Computed values

Within a mean-field microkinetic model on rev-vdW-DF2 (worse than guessing on published processes), thermal ALD of Ir on Ir(211) from Ir(C2H4)2Cp, then HCOOH (doses: 10 Pa for 2 s then 100 Pa for 10 s, with 5 s purges) (remark: this model missed its lab check; every site acts as a step edge in the model; the precursor already loosens a ligand as it lands; the model has no sink for the precursor's carbon, so any that stays limits growth; no growth of Ir, with solid C favoured; that may be false, as this functional puts deposition too far uphill) is found to have a net GPC (Ir, 300 °C) of 0.00 atoms/nm².